ZnTe (space group F-43m, no. 216), Cd replacing Zn at a full screw dislocation, Burgers vector 1/2⟨110⟩, line along ⟨110⟩, lowest-energy core found, one defect per 17.3 Å of dislocation line; r2SCAN; d<sub>NN</sub>(Cd) at the dislocation core, q = 0: 2.80 angstrom; net atomic charge of Cd at the dislocation core from Löwdin population analysis, charge state 0: 1.18 e; core-centre distance of the minimum-energy site, charge 0: 2.8 angstrom; percentage excess in Voronoi volume, in the pristine core, at its preferred site in charge state 0: 0.4 %